Simulation summary

Within G0W0 with the Bethe-Salpeter equation (from r2SCAN), Te3SeO8 (P-1) is found to have a calculated optical band gap (G0W0-BSE) of 4.01 eV, an energy of the lowest-lying direct excitonic state at the G₀W₀+BSE level of 4.04 eV and a calculated exciton binding energy included in the optical gap of 0.42 eV.

Within r2SCAN+rVV10, AuSbSe (Pca21) is found to have a heat of formation of -0.14 eV atom⁻¹.